First-principles data

Within PET-OMAD-S (machine-learned potential), W6Nb3Mo3Pt4 in Fmm2, #42 is found to have an atomic volume of 16 Å^3/atom.
Within r²SCAN, a neutral Zn vacancy (site 3 of 3) in La2AgZn4Ge3 in P-4m2 (30-atom cell, from the pure elements) is found to have a formation enthalpy of 0.6 eV.
Within rev-vdW-DF2, a neutral zinc vacancy defect (site 3 of 4) in Zn7Se6Te in Imm2, #44 (28 atoms per supercell) is found to have a theoretical max. energy gap near EF of 0.684 eV and a theoretical gap between the highest occupied and lowest unoccupied levels of 0.000 eV.
Ag2ZrCl6 (10-11) in R-3, #148 (10.9-Å-thick slab) was studied in GGA-PBEsol, where its CBM depth below vacuum equals 4.4 eV.